DFT results

PBEsol on r²SCAN geometries predicts that interstitial Co in amorphous Hf2Si2O5N2 (charge 0, mean over cells) (remark: not checked against measurements; a learned potential made the glass; an electronic state is unsure) has an energy barrier to migrate 10 Å from the most stable site of 2.17 eV.

DD-PBE0 on r²SCAN geometries gives interstitial La in amorphous Nb2O5 (charge +3, mean over cells) (remark: not checked against measurements; a learned potential made the glass; a lower path may be missing; the glass settles at the lowest site, which raises the barrier) an energy barrier to migrate 10 Å from the most stable site of 2.82 eV.

HSE06 on r²SCAN geometries predicts that an interstitial Mn in fluorinated silica glass (SiOF) containing 7% F (charge +1, mean over cells) (remark: not checked against measurements; the glass is a bond-switching model) has an energy barrier to migrate 10 Å from the most stable site of 0.77 eV.

PBEsol on r²SCAN geometries gives an extra Ge atom in amorphous silicon oxycarbide with 9% C and no H (charge 0, mean over cells) (remark: not checked against measurements; the glass is a bond-switching model) an energy barrier to migrate 10 Å from the most stable site of 2.85 eV.

r²SCAN+rVV10 on r²SCAN geometries gives an extra Mo atom in amorphous Ta3N5 (charge 0, mean over cells) (remark: not checked against measurements; a learned potential made the glass; charge or spin leaves the guest in some cells; a saddle is unconfirmed) an energy barrier to migrate 10 Å from the most stable site of 3.66 eV.

r2SCAN gives interstitial Zn in amorphous Y2O3 (charge +2, mean over cells) (remark: not checked against measurements; a learned potential made the glass; a lower path may be missing; the glass settles at the lowest site, which raises the barrier) an energy barrier to migrate 10 Å from the most stable site of 3.36 eV.

HSE06 on r²SCAN geometries predicts that an extra W atom in amorphous SiO2 of ordinary density, built by bond switching (charge 0, mean over cells) (remark: not checked against measurements; the glass is a bond-switching model; a lower path may be missing; an electronic state is unsure) has an energy barrier to migrate 10 Å from the most stable site of 3.56 eV.

DD-PBE0 on r²SCAN geometries predicts that an interstitial Co in organosilicate glass (SiCOH) with CH2 making up a quarter of the inter-silicon bridges (charge 0, mean over cells) (remark: not checked against measurements; the glass is a bond-switching model; an electronic state is unsure) has an energy barrier to migrate 10 Å from the most stable site of 2.47 eV.

PBEsol on r²SCAN geometries predicts that an extra Ti atom in porous organosilicate glass (SiCOH) with two methyl groups to three Si (charge +1, mean over cells) (remark: not checked against measurements; the glass is a bond-switching model; a lower path may be missing; an electronic state is unsure) has an energy barrier to migrate 10 Å from the most stable site of 2.15 eV.

PBEsol on r²SCAN geometries gives interstitial Ga in amorphous La2O3 (charge +3, mean over cells) (remark: not checked against measurements; a learned potential made the glass) an energy barrier to migrate 10 Å from the most stable site of 3.13 eV.

DD-PBE0 on r²SCAN geometries predicts that interstitial Al in amorphous MgAl2O4 (charge 0, mean over cells) (remark: not checked against measurements; a learned potential made the glass; a lower path may be missing) has an energy barrier to migrate 10 Å from the most stable site of 1.97 eV.

PBEsol on r²SCAN geometries gives interstitial La in amorphous WO3 (charge +3, mean over cells) (remark: not checked against measurements; a learned potential made the glass; may be too low, as a lower state was found; a lower path may be missing) an energy barrier to migrate 10 Å from the most stable site of 2.07 eV.

HSE06 on r²SCAN geometries gives an extra Ir atom in amorphous Ta2O5 (charge 0, mean over cells) (remark: not checked against measurements; a learned potential made the glass) an energy barrier to migrate 10 Å from the most stable site of 1.46 eV.

r²SCAN+rVV10 on r²SCAN geometries gives an extra Co atom in amorphous Ta2O5 (charge 0, mean over cells) (remark: not checked against measurements; a learned potential made the glass; charge or spin leaves the guest in some cells; an electronic state is unsure) an energy barrier to migrate 10 Å from the most stable site of 0.89 eV.

HSE06 on r²SCAN geometries gives an extra Ti atom in amorphous Si4O5N2 (charge 0, mean over cells) (remark: not checked against measurements; a learned potential made the glass; an electronic state is unsure) an energy barrier to migrate 10 Å from the most stable site of 3.00 eV.

r2SCAN gives interstitial Ni in amorphous Al3O3N (charge +1, mean over cells) (remark: not checked against measurements; a learned potential made the glass; a lower path may be missing; the glass settles at the lowest site, which raises the barrier) an energy barrier to migrate 10 Å from the most stable site of 1.99 eV.